Simulation summary

r²SCAN ΔSCF on r²SCAN+rVV10 geometries predicts that a Mo atom (in C8H25MoN4; bonded to 4 N, and to 2 O of the surface) of reacted Mo(NMe2)4 (turned into C8H25MoN4 (with H from the slab, on O)) on a-SiO₂ functionalized with OH at 4.1 groups/nm² (at a coverage of 0.69/nm²) (remark: its lab check passed, but had no case like this; one small patch, and a learned potential made the glass; the surface is metastable, as it has a lower form; its calibration, in a metal, may not carry over; other products may be lower; less sure for a transition metal in a compound) has a Mo 3d5/2 binding energy (referenced to the vacuum level of the adsorbate-free surface, calibrated to one measured line) of 233.84 eV.
PBEsol ΔSCF on r²SCAN+rVV10 geometries gives a surface Mo atom (bonded to 10 Mo, and to S of the adsorbate; level with the adsorbate-free surface's top heavy atom) beside intact adsorbed thiophene on clean Mo(110) (at a coverage of 0.89/nm²) (remark: its lab check passed, but had no case like this; at best metastable, as a reacted form is lower) an EB(Mo 3d5/2) (EF = 0, calibrated to one experimental line) of 227.72 eV and a Mo 3d5/2 relative binding energy (substrate line set to zero) of -0.18 eV.